O vacancy near the a-Al2O3/ZnO(11-20) interface, 3-coordinated site (all Al) in amorphous Al2O3, 3.5 Å away from interface 2; HSE06 (remark: one site in one model; one charge is only metastable; a nearby site is lower; a lower state of another sort isn't counted; not converged with the cell's size; a lower structure may be missing; this method missed its lab check); (+2/+1) charge transition level above the VBM of ZnO: 2.88 eV; (+2/+1) charge transition level below the CBM of ZnO: -0.35 eV; (+2/+1) charge transition level above the VBM of amorphous Al2O3: 3.25 eV; Ec − E(+2/+1), amorphous Al2O3: 2.19 eV